Calculated properties

r²SCAN+rVV10 gives a free-standing (011) film of 7 cation layers cut from monoclinic (P21/c) ZrO2 (bare) (remark: not checked against measurements) a mean bond length in cation layer 1 (counted from the face with the higher vacuum level) of 2.062 Å, a mean bond length in cation layer 2 (counted from the face with the higher vacuum level) of 2.125 Å, a mean bond length in cation layer 3 (counted from the face with the higher vacuum level) of 2.144 Å, a mean bond length in cation layer 4 (counted from the face with the higher vacuum level) of 2.146 Å, a mean bond length in cation layer 5 (counted from the face with the higher vacuum level) of 2.141 Å and a mean bond length in cation layer 6 (counted from the face with the higher vacuum level) of 2.138 Å.